1. Ba2PrRuO6 in #12: HSE06 hybrid DFT (remark: 4f levels left out) theoretical least direct gap 2.49 eV
2. anosovite-type tantalum(V) nitride: r²SCAN shifted to the HSE06 gap refractive index at long wavelengths 2.92, electronic permittivity 8.53, refractive index at 589 nm 3.21, birefringence at long wavelengths 0.079, birefringence at 589 nm 0.174, onset of direct absorption at 1 per μm 2.48 eV
3. Ba2YTiO6 in Fm-3m: r2SCAN meta-GGA unscreened plasma energy of free electrons 1.86 eV, lowest plasmon 1.03 eV, width of clear window above plasmon 3.06 eV, sunlight absorbed by an opaque piece 83 %, daylight through a 10 nm film 94 %, mean interband ε2 from 800 to 2500 nm 0.65
4. KBeGaCl4 in #11: r²SCAN+rVV10 shifted to the HSE06 gap onset of direct absorption at 1 per μm 5.48 eV, theoretical onset above band gap 0.32 eV, onset of direct absorption at 10 per μm 5.52 eV, direct absorption at 589 nm 0.00 per μm, efficiency of an ideal solar cell 0.5 μm thick by direct absorption 0.0 %
5. AlCrW2O8 in #13: r²SCAN+U mean Bader basin volume (Al) 3.3 Å³, mean Bader basin volume (Cr) 7.7 Å³, mean Bader basin volume (W) 9.6 Å³, mean Bader basin volume (O) 11.7 Å³
6. ordered ZrSb0.5As0.5 in #160: r2SCAN meta-GGA resistivity times mean free path along worst axis 305 ×10⁻¹⁶ Ω m²
7. Cs2CrCl5·4H2O in #15: r²SCAN+U mean Bader basin volume (Cs) 38.9 Å³, mean Bader basin volume (Cr) 8.2 Å³, mean Bader basin volume (O) 17.0 Å³, mean Bader basin volume (H) 2.0 Å³, mean Bader basin volume (Cl) 34.7 Å³
8. KSrHgBi in #216: r²SCAN+rVV10 shifted to the HSE06 gap direct absorption at 589 nm 110 per μm, efficiency of an ideal solar cell 0.5 μm thick by direct absorption 29.7 %
9. Cu3Au in P63/mmc: r2SCAN meta-GGA colour CIELAB (L*) 85, colour CIELAB (a*) 0.00, colour CIELAB (b*) 6, colour CIELAB (C*) 6
10. BaRhAs in P213: r²SCAN+rVV10 states at the Fermi level 0.26 per eV per atom
11. Cs2HgF in #12: r²SCAN+rVV10 reflectance (450 nm) 11 %, reflectance (550 nm) 10 %, reflectance (633 nm) 26 %, reflectance (650 nm) 28 %
12. Mn3CoP4 in Pm: r2SCAN meta-GGA log moment slope with log volume 2.42, hydrostatic bulk modulus 121 GPa
13. FrBi2F7 in #65: r2SCAN meta-GGA field gradient Vzz (Fr) 18.4 ×10²¹ V/m², field gradient's asymmetry (Fr) 0.94, field gradient Vzz (Bi) 8.87 ×10²¹ V/m², field gradient's asymmetry (Bi) 0.37, quadrupole coupling size (Bi) 90.5 MHz, highest NQR line (Bi) 14.9 MHz
14. Sc3Co2Ge3 in #63: r2SCAN meta-GGA absorption of a small sphere in water (400 to 700 nm) 14 μm²/μm³, absorption of a small sphere in water (700 to 1350 nm) 4.7 μm²/μm³
15. La3CuZn in Cmcm: r2SCAN meta-GGA quadrupole coupling size (Zn) 0.844 MHz, highest NQR line (Zn) 0.253 MHz
16. MgInAl2 in P4mm: r2SCAN meta-GGA colour CIELAB (L*) 96, colour CIELAB (a*) 0.00, colour CIELAB (b*) -1, colour CIELAB (C*) 1